Computed values

## Ge1 I6 Mn2 [P3̄1m], free-standing 2D crystal, 2-layer slab
SCAN+rVV10 results
remark: not the ground state
IP: 6.00 eV

## Ga4SiO8 [C2/m], (001) surface, 22.6 Å film
PBEsol results
IP: 6.71 eV

## SnBiSbTe4, neutral Sn-on-Sb antisite in a sheet, 28-atom cell
HSE06 results
remark: doubtful
IP: 5.14 eV

## Ba1 Cu1 Sc1 Se3 [P2₁/m], (010) face, t_film = 4.0 Å
AM05 results
IP: 5.01 eV

## Be1 K2 O2 [P2₁/c], (010) face, t_film = 5.7 Å
PBEsol results
IP: 2.63 eV

## As1 S1 Sc1 [P4/nmm], (100) face, t_film = 10.9 Å
r2SCAN results
IP: 5.09 eV

## Al2 As1 In3 Sb4 [C2], (100) face, t_film = 9.9 Å
r2SCAN results
IP: 5.00 eV

## Bi2 Li4 Sr1 [R3̄m], (112̄0) face, t_film = 9.5 Å
r2SCAN results
IP: 3.87 eV

## O6 Ta1 Ti2 [P4₂/mnm], (001) face, t_film = 8.9 Å
BLYP results
IP: 3.36 eV

## Al1 As1 Ga1 Sb1 [Pmc2₁], (010) face, t_film = 21.6 Å
PBEsol results
IP: 4.62 eV

## Pb4S3Se [P21/m], (100) surface, 7.9 Å film
N12-SX results
IP: 4.83 eV

## W2SeTe3 [P2/m], sheet, 1 layer
LDA results
remark: doubtful
IP: 5.20 eV

## HfSnS4 [Pmc21], sheet, 2 layers
vdW-DF-cx results
IP: 6.48 eV

## SrCuInSe3 [P21/m], (010) surface, 6.1 Å film
r2SCAN+D3(BJ)-ATM results
IP: 4.51 eV

## Ag3 K1 Te2 [C2/m], (110) face, t_film = 13.0 Å
r2SCAN results
IP: 4.34 eV

## H6 Na2 O6 Pt1 [P3̄], free-standing 2D crystal, 1L nanosheet
vdW-DF-cx results
IP: 4.99 eV

## CsZnBr3 [C2/m], (001) surface, 11.6 Å film
r2SCAN results
IP: 6.56 eV

## thallium fluoride, (010) surface slab, thickness ≈ 9 Å
HSE06 results
IP: 5.97 eV

## Hf1 Mo1 O4 [I4₁/amd], (110) face, t_film = 3.5 Å
HSE06 results
IP: 4.53 eV

## Pt1 Se4 Ti1 [C2/m], free-standing 2D crystal, 1L nanosheet
r2SCAN+D3(BJ) results
IP: 5.57 eV

## Cs1 In1 P2 Zn1 [C2/m], (100) face, t_film = 13.3 Å
LDA results
IP: 3.77 eV

## Al1 Ga3 P3 Sb1 [R3m], (112̄0) face, t_film = 6.0 Å
PBEsol results
IP: 5.15 eV

## Ge3 Se4 Sn2 Te1 [Cm], (010) face, t_film = 8.2 Å
LDA results
IP: 4.86 eV

## Hf1 Se8 Ti2 Zr1 [C2/m], free-standing 2D crystal, 2-layer slab
HSE06+D3(BJ) results
remark: doubtful: this k-mesh is coarse for a metal
IP: 5.75 eV

## Ce1 Cs2 I6 [Fm3̄m], (111) face, t_film = 6.8 Å
HSE06 results
IP: 6.50 eV

## ScI3 [R-3], sheet, 3 layers
HISS results
IP: 7.26 eV

## Ag1 Bi1 Sr1 [F4̄3m], (110) face, t_film = 7.5 Å
PBEsol results
IP: 3.88 eV

## Ge1 In1 Te3 [P3̄1m], free-standing 2D crystal, 2-layer slab
PBEsol+D3(BJ) results
IP: 5.24 eV

## zinc-blende AlAs [F-43m], (110) surface, 8.0 Å film
HSE06@PBE results
IP: 5.78 eV
lab value: AlAs (F-43m): ionisation energy = 6 eV

## Ag2ClBr [Fmm2], (010) surface, 17.7 Å film
LAK results
IP: 6.39 eV

## Zn2SiO4 [I-42m], (100) surface, 7.1 Å film
HSE06 results
IP: 8.88 eV

## F1 Lu1 O3 Se1 [P2₁/m], (010) face, t_film = 3.4 Å
HSE06 results
IP: 7.25 eV